Computed values

WC run on TaTiC2 (R-3m), on the lattice of ScTaC2 finished: D(E) averaged from about 0.2 eV below to about 0.2 eV above EF = 0.331 states/eV per atom, mean carrier speed at the Fermi energy = 6.277 10⁵ m/s
DFT-PBEsol run on SnMnCu2Te4 (I-42m) finished: crystal density = 5.977 g/cc, average nearest-neighbor distance = 2.594 angstrom, a = 6.084 angstrom, c = 12.18 angstrom, average of the 4 shortest interatomic distances from the Te site = 2.640 angstrom; vs experiment: a = 6.049, c = 12.098 Å (tetragonal)
DFT (LDA) run on Ge2ScGaS5 (P3m1), at 6 GPa finished: atomic volume = 17.3 A^3/atom
DFT-PBE run on Ni12PdDy6Mg4 (Im-3m) finished: atomic volume = 16.6 A^3/atom